Computed values

compound, space group, system, method, remark, result
RaSb2O6, P-31m, "Sb-site Sn, sublattice concentration 1/12", DD-PBE0, -, calculated widest gap near the Fermi level 4.590 eV; calculated gap between filled and empty levels 0.000 eV; net spin moment of the cell 1 μB; largest spin moment on one atom 0.152 μB
CeAgSi2, Cmcm, "(001) surface, 6.2 Å thick layer", PBEsol+SOC, -, surface energy 1.42 J/m2
tavorite LiFeSO4F, P-1, "neutral S vacancy, 32-atom cell", WC, doubtful: a reported test of magnetic order or of stability may not show what is said of it, net spin moment of the cell 0.000 μB; largest spin moment on one atom 3.839 μB
MgLaPtIn3, Pmma, -, DFT-PBEsol, -, lattice constant a 8.298 Å; lattice constant b 4.352 Å; lattice constant c 7.502 Å; density 8.615 g/cm³; mean distance to the nearest neighbour 2.791 Å; mean distance from La to its 13 nearest neighbours 3.428 Å